Simulation summary

r2SCAN+rVV10 run on AuI6K3 (space group No. 14) finished: bulk modulus B = 12 GPa
LDA run on CoGe3Ni12 (space group No. 123) finished: bulk modulus B = 241 GPa
HSE run on La7O48Sb8Ti8Y (space group No. 149) finished: theoretical band gap with SOC = 4.73 eV, volumetric mass density = 5.48 g cm⁻³, E_hull (compound itself excluded from the hull) = 5 meV per atom
HSE06, as a correction to r2SCAN+rVV10 run on colquiriite LiCAF, (10-10)-oriented surface finished: HSE06-calculated ionization energy (IE) = 10.79 eV, electron affinity χ of the lowest-energy surface calculated with HSE06 = 0.48 eV